Crystal; Symmetry; System; Functional; Remark; Result
Ag16ScAl15Se8S24; P1, #1; -; r²SCANh; -; "calculated band gap including spin-orbit coupling 2.95 eV; volumetric mass density 4.18 g/cm^3; decomposition energy (negative if stable) 15 meV per atom"
TlNb6Se8; P-3, #147; -; r²SCAN+rVV10; -; E_form -1.0 eV atom⁻¹
Hg2SiS4; I-42m, #121; -; hybrid DFT (HSE06); -; calculated band gap 2.2 eV
Sr4Sn11ReO16; P1; -; hybrid DFT (HSE06); -; calculated smallest valence-to-conduction band separation at the same k-point 1.79 eV
FeGa2Al6; P-62m, #189; -; DFT (r2SCAN); -; "RMS Fermi velocity v_F,rms 7.84 10⁵ m/s; plasma frequency along the a axis 2.91 eV; plasma frequency ω_p along b 2.91 eV; plasma frequency along the c axis 7.32 eV"
Co2Ir; Cm, #8; -; r²SCAN+rVV10; -; average volume per atom 12 Å3/atom
La3InTe2; Immm, #71; -; DFT (r2SCAN); -; total magnetic moment per atom 0.0 μ_B/atom
LiY18Cu5Si6S42; R3, #146; -; r²SCANh; -; "calculated band gap including spin-orbit coupling 2.77 eV; volumetric mass density 3.95 g/cm^3; decomposition energy (negative if stable) 6 meV per atom"
Pt11InGe24; P2/m; -; DFT (r2SCAN); -; average volume per atom 18 Å3/atom
Li2PdO3 (10-1) surface; C2/m, #12; -; DFT (r2SCAN); -; surface energy γ 1.3 J/m2
NaYSe2; R-3m, #166; -; hybrid DFT (HSE06); -; calculated band gap 2.7 eV
ordered BeTe0.5Se0.5; I-42d, #122; -; DFT (r2SCAN); -; "volumetric mass density 4.71 g/cm^3; decomposition energy (negative if stable) 28 meV per atom; E_coh 3.77 eV atom⁻¹"
Cs4Ge3I10; I4/mmm, #139; V(Ge)^0 defect; r²SCAN+rVV10; -; change in total cell magnetization due to one vacancy 0.00 μB
RuGe2; C2/m; (10-1) surface; DFT (r2SCAN); on (10−1), next to Ge; "energy barrier for dissociating gaseous H2O on the surface (r²SCAN) 0.13 eV; dissociation barrier of adsorbed H2O (r2SCAN) 0.49 eV; transition-state energy E_TS for dissociative adsorption of H2O (r²SCAN) 0.13 eV; E_FS(H2O dissociation, adjacent fragments, r²SCAN) -0.88 eV"
CdIn2GeAs4; I-42m, #121; -; the study of doping limits (r²SCAN, against HSE06's band edges); -; "E_C − E_F at the n-type doping limit -0.38 eV; VBM-referenced Fermi energy at the hole-doping limit 0.13 eV"
KAuO; I4/mmm, #139; -; r²SCAN+rVV10; -; "elongation ratio of the Wulff shape 1.09; equilibrium crystal shape (ECS) flatness 1; dominant facet family's share of the equilibrium crystal shape (ECS) area 66 %; average surface energy γ_avg of the Wulff particle 0.40 J/m2; formation energy at a particle size of 5 nm -0.871 eV atom⁻¹; sphericity of the Wulff shape 0.831"